Fe3Ti2SiO10 in P1 by r2SCAN+U (remark: not an altermagnet) -> degree of spin polarisation of a current flowing in the best direction 0.00 %, maximum altermagnetic splitting ΔE_max 0.00 eV, avg. altermagnetic splitting ΔE_avg 0.000 eV